Simulation summary

gaseous OsCp2 by PBE0-D3(BJ) -> Os-C distance (centre to ligand) 2.174 Å, intrinsic atomic orbital charge on the central Os 0.61 e, Bader charge on the central Os 0.72 e